First-principles data

When Al<sub>3</sub>Sc in Pm-3m, no. 221 (L12 structure, under a constant hydrostatic pressure of 4 GPa, in tension along [100], other stresses relaxed, stress and strain counted from the hydrostatic state) is calculated with r²SCAN (remark: past the first instability in r2SCAN), the volumetric strain at a tensile strain of 15% is 9.9 %, the volumetric strain at a tensile strain of 17.5% is 11.4 %, the volumetric strain at a tensile strain of 20% is 13.2 %, the volumetric strain at a tensile strain of 22.5% is 15.2 %, the volumetric strain at a tensile strain of 25% is 16.9 % and the volumetric strain at a tensile strain of 27.5% is 18.6 %.